{"compound": "TaN", "space_group": "P-62m", "system": "helium hopping between interstitial positions, highest-lying saddle-point configuration for helium migration in the [001] direction, with 3 Ta and 3 N beside the migrating atom", "method": "DFT (r2SCAN)", "He Bader charge [e]": -0.11, "Bader atomic volume of helium [Å3]": 3.3}